First-principles data

rev-vdW-DF2 predicts that the reaction MoOF3* → MoOF2* + F* on Mo(110) has a TS Mo···F distance (bond cleavage) of 2.38 Å, a ν‡ (magnitude of the imaginary frequency, fixed slab) of 72 cm⁻¹, a net atomic Bader charges summed over the adsorbate in the transition state of -1.80 e and a zero-point vibrational energy correction to the forward reaction barrier of -0.02 eV. rev-vdW-DF2 predicts that the reaction MoF5* + SiCl3* → MoF4* + SiCl3F* on Si-terminated tetragonal MoSi2(112) (remark: a lower path, on which other bonds change too, may exist; further bonds break past the saddle) has a TS Mo···F distance (bond cleavage) of 2.87 Å, a F-Si bond length in the transition state (forming bond) of 2.40 Å, a ν‡ (magnitude of the imaginary frequency, fixed slab) of 64 cm⁻¹, a net atomic Bader charges summed over the adsorbate in the transition state of -2.17 e and a zero-point vibrational energy correction to the forward reaction barrier of -0.02 eV.